We ran r²SCAN+rVV10 on BaCu2SnSe4 (Ama2) and found that its formation energy per atom is -0.87 eV/atom. We ran r2SCAN on cubic intermetallic MnPdCu6 (Fm-3m) and found that its formation energy per atom is -0.04 eV/atom. We ran r2SCAN on tetragonal zirconium palladium silicide (ZrPd5Si) (P4/mmm) and found that its formation energy per atom is -0.79 eV/atom. When monoclinic copper scandium oxide (Cu2ScO4) (C2/c) is calculated with r²SCAN+U, the formation energy per atom is -1.84 eV/atom. We ran r²SCAN+D4 on trigonal B2OS2 (P-3m1) and found that its formation energy per atom is -1.15 eV/atom. When rhombohedral barium bismuth oxide (Ba5Bi6O18) (R-3) is calculated with r2SCAN, the formation energy per atom is -1.74 eV/atom. We ran r2SCAN on cubic palladium sulfide (Pd2S) (Pn-3m) and found that its formation energy per atom is 0.13 eV/atom. When Ba4Bi2CdZnO12 (R-3m) is calculated with r²SCAN+rVV10, the formation energy per atom is -1.94 eV/atom. We ran optB86b-vdW on PbGe2As2 (R-3m) and found that its formation energy per atom is 0.02 eV/atom. When CdAl2O4 (phase not stated) is measured, the formation enthalpy is -458.8 kcal/mol, or -2.842 eV/atom (298 K). When CdAl2O4 (R-3) is calculated with r2SCAN, the formation energy per atom is -2.71 eV/atom. We ran r²SCANh on trigonal lanthanum titanium tantalum oxide (LaTiTaO6) (P312) and found that its formation energy per atom is -3.49 eV/atom. We ran r2SCAN on monoclinic scandium titanium oxide (Sc2Ti4O11) (Cc) and found that its formation energy per atom is -3.43 eV/atom.